r2SCAN+rVV10 gives Mg2Bi in I4/mmm (no spin) a D_calc of 5.76 g cm⁻³, a cohesive energy of 2.28 eV atom⁻¹ and a DOS at the Fermi level of 0.208 per eV per atom.
r2SCAN+rVV10 predicts that PbSn6GeS8 in #146 (no spin) has a bulk elastic modulus of 24 GPa.